crystal; functional; remark; result
single Au atom on suspended 1H-MoS2 monolayer with a 21.8° 5-7 tilt grain boundary having S-S bonds; HSE06+rVV10 on r²SCAN+rVV10 geometries; "not checked against measurements; a trap on the path costs more to leave"; barrier to pass through the sheet from where it lands 0.62 eV
single Zn atom on free-standing monolayer 1H-WS2 with a V_WS3 vacancy complex (one W and three neighbouring S, cut from the upper face); RPBE on r²SCAN+rVV10 geometries; "not checked against measurements; leaving the opening costs more"; "barrier to pass through the sheet from where it lands (from above) 0.15 eV; barrier to pass through the sheet from where it lands (from below) 0.07 eV"
one Pd atom on free-standing graphene with a single C vacancy, at 6% biaxial tension; HSE06+rVV10 on r²SCAN+rVV10 geometries; "not checked against measurements; leaving the opening costs more"; barrier to pass through the sheet from where it lands 1.26 eV
single Re adatom on a free-standing pristine 1H-WSe2 monolayer; r²SCAN+rVV10; "not checked against measurements; a trap on the path costs more to leave"; barrier to pass through the sheet from where it lands 0.06 eV
one Ca atom on free-standing monolayer h-BN with a single B vacancy whose 3 rim atoms are replaced by O; RPBE on r²SCAN+rVV10 geometries; not checked against measurements; barrier to pass through the sheet from where it lands 2.45 eV
single Sb atom on free-standing ML 1T-PtS2 with a top-bottom S vacancy pair at the shortest possible separation; HSE06+rVV10 on r²SCAN+rVV10 geometries; "not checked against measurements; the empty opening is metastable; leaving the opening costs more"; barrier to pass through the sheet from where it lands 1.73 eV
Ir adatom on a free-standing 1H-MoSe2 monolayer with a V_Se2 column vacancy (top and bottom Se of the same column missing); r²SCAN+rVV10; "not checked against measurements; leaving the opening costs more"; barrier to pass through the sheet from where it lands 0.45 eV
one V atom on free-standing monolayer 1H-MoS2 with O in place of one S of the upper face; rev-vdW-DF2 on r²SCAN+rVV10 geometries; "not checked against measurements; assumes that the spin changes freely"; "barrier to pass through the sheet from where it lands (from above) 2.17 eV; barrier to pass through the sheet from where it lands (from below) 1.91 eV"
single Rh adatom on suspended single-layer 1H-MoS2 containing one S vacancy in its upper face, at 4% biaxial tension; HSE06+rVV10 on r²SCAN+rVV10 geometries; not checked against measurements; "barrier to pass through the sheet from where it lands (from above) 2.27 eV; barrier to pass through the sheet from where it lands (from below) 0.83 eV"
one Cr atom on free-standing monolayer 1T-SnS2 with two S vacancies, one in each face and as close as they can be; rev-vdW-DF2 on r²SCAN+rVV10 geometries; not checked against measurements; "barrier to pass through the sheet from where it lands 1.69 eV; barrier to pass through the sheet from its deepest site 2.88 eV"
single Ta atom on freestanding 1H-WS2 monolayer with two adjacent S vacancies in the top S layer; r²SCAN+rVV10; "not checked against measurements; from below, a trap on the path costs more to leave; the highest hop lies on one face, not in the crossing; assumes that the spin changes freely"; "barrier to pass through the sheet from where it lands (from above) 4.44 eV; barrier to pass through the sheet from where it lands (from below) 1.09 eV"
one Sr atom on a substrate-free 1H-TaS2 single layer with an isolated S vacancy in the upper atomic plane of S; rev-vdW-DF2; not checked against measurements; "barrier to pass through the sheet from where it lands (from above) 5.47 eV; barrier to pass through the sheet from where it lands (from below) 5.47 eV"
single Al adatom on a free-standing pristine 1H-WSe2 monolayer; HSE06+rVV10 on r²SCAN+rVV10 geometries; not checked against measurements; barrier to pass through the sheet from where it lands 2.27 eV
single Na atom on unsupported 1H-phase WSe2 monolayer with one W atom removed; RPBE on r²SCAN+rVV10 geometries; "not checked against measurements; a trap on the path costs more to leave; from below, a trap on the path costs more to leave; leaving the opening costs more"; "barrier to pass through the sheet from where it lands (from above) 1.12 eV; barrier to pass through the sheet from where it lands (from below) 1.12 eV"
Ga single atom + V_Se(top) in free-standing 1T-PtSe2 monolayer; HSE06+rVV10 on r²SCAN+rVV10 geometries; "not checked against measurements; may not be converged; from below, a trap on the path costs more to leave; leaving the opening costs more"; "barrier to pass through the sheet from where it lands (from above) 2.00 eV; barrier to pass through the sheet from where it lands (from below) 0.55 eV"
single Li atom on free-standing ML 1T-HfS2 with a top-bottom S vacancy pair at the shortest possible separation; rev-vdW-DF2 on r²SCAN+rVV10 geometries; not checked against measurements; barrier to pass through the sheet from where it lands 1.86 eV
Ti single atom + V_S(top) in free-standing 1T-TiS2 monolayer; HSE06+rVV10 on r²SCAN+rVV10 geometries; "not checked against measurements; a trap on the path costs more to leave; assumes that the spin changes freely"; "barrier to pass through the sheet from where it lands (from above) 0.87 eV; barrier to pass through the sheet from where it lands (from below) 1.18 eV"
single W atom on suspended graphene with one C vacancy and N substituted at all 3 rim sites; HSE06+rVV10 on r²SCAN+rVV10 geometries; "not checked against measurements; a trap on the path costs more to leave; leaving the opening costs more"; barrier to pass through the sheet from where it lands 2.54 eV
Mg single atom + 21.8° 5/7 tilt GB (N-N bonds) in free-standing h-BN monolayer; HSE06+rVV10 on r²SCAN+rVV10 geometries; "not checked against measurements; the highest hop lies on one face, not in the crossing"; "barrier to pass through the sheet from where it lands (from above) 2.14 eV; barrier to pass through the sheet from where it lands (from below) 1.98 eV"
one titanium atom on free-standing graphene with a six-atom hole (one ring) whose 6 rim atoms are replaced by oxygen; r²SCAN+rVV10; "not checked against measurements; the atom falls into the opening, which then holds it"; barrier to pass through the sheet from where it lands 0.00 eV
single Ir atom on free-standing graphene with a V_C monovacancy, 6% biaxial tensile strain; r²SCAN+rVV10; "not checked against measurements; leaving the opening costs more"; barrier to pass through the sheet from where it lands 1.08 eV
single Zn atom on freestanding GaS monolayer with one S vacancy in the top S layer; r²SCAN+rVV10; "not checked against measurements; a trap on the path costs more to leave"; "barrier to pass through the sheet from where it lands (from above) 1.42 eV; barrier to pass through the sheet from where it lands (from below) 1.28 eV"
single Pt atom on freestanding 1H-WSe2 monolayer with two adjacent Se vacancies in the top Se layer; r²SCAN+rVV10; "not checked against measurements; the path crosses beside the opening"; "barrier to pass through the sheet from where it lands (from above) 4.42 eV; barrier to pass through the sheet from where it lands (from below) 1.12 eV"
Ga single atom + 21.8° 5/7 tilt GB (B-B bonds) in free-standing h-BN monolayer; r²SCAN+rVV10; not checked against measurements; "barrier to pass through the sheet from where it lands (from above) 4.57 eV; barrier to pass through the sheet from where it lands (from below) 4.29 eV"
one Au atom on free-standing pristine monolayer 1H-TaS2; RPBE on rev-vdW-DF2 geometries; not checked against measurements; barrier to pass through the sheet from where it lands 3.43 eV
Ru single atom on freestanding graphene with a one-hexagon pore whose 6 edge atoms are singly passivated by H; HSE06+rVV10 on r²SCAN+rVV10 geometries; "not checked against measurements; a lower path may be missing; an electronic state is unsure; a trap on the path costs more to leave"; barrier to pass through the sheet from where it lands 1.07 eV
Ru single atom + 21.8° 5/7 tilt GB (B-B bonds) in free-standing h-BN monolayer; rev-vdW-DF2 on r²SCAN+rVV10 geometries; "not checked against measurements; assumes that the spin changes freely"; "barrier to pass through the sheet from where it lands (from above) 2.16 eV; barrier to pass through the sheet from where it lands (from below) 1.71 eV"
one K atom on free-standing monolayer GaS with one S vacancy in the upper face; rev-vdW-DF2 on r²SCAN+rVV10 geometries; "not checked against measurements; may not be converged"; "barrier to pass through the sheet from where it lands (from above) 3.21 eV; barrier to pass through the sheet from where it lands (from below) 3.33 eV"
single Cu adatom on suspended single-layer 1H-MoS2 containing one S vacancy in its upper face, at 6% biaxial tension; r²SCAN+rVV10; "not checked against measurements; from below, a trap on the path costs more to leave"; "barrier to pass through the sheet from where it lands (from above) 1.12 eV; barrier to pass through the sheet from where it lands (from below) 0.43 eV"
single Ga atom on suspended 1H-MoS2 monolayer with a 21.8° 5-7 tilt grain boundary having S-S bonds; HSE06+rVV10 on r²SCAN+rVV10 geometries; "not checked against measurements; assumes that the spin changes freely"; barrier to pass through the sheet from where it lands 1.33 eV
one Ir atom on free-standing monolayer 1H-WSe2 with a vacancy of one W and three of its Se neighbours (cut from the upper face); rev-vdW-DF2 on r²SCAN+rVV10 geometries; "not checked against measurements; leaving the opening costs more"; "barrier to pass through the sheet from where it lands (from above) 0.00 eV; barrier to pass through the sheet from where it lands (from below) 0.08 eV"
Sc adatom on a free-standing 1H-TaS2 monolayer with a V_S2 column vacancy (top and bottom S of the same column missing); r²SCAN+rVV10 on rev-vdW-DF2 geometries; "not checked against measurements; noisy, as this method makes the sheet falsely magnetic"; barrier to pass through the sheet from where it lands 2.87 eV